Calculated properties

Compound	Symmetry	Functional	Remark	Formation enthalpy [eV atom⁻¹]
NaIF2	P63/mmc	r²SCAN+D3(BJ)	doubtful: it includes the strain energy of another functional's geometry	-1.93
Ga-Sn compound Ga4Sn	C2/m	DFT (PBEsol)	-	0.04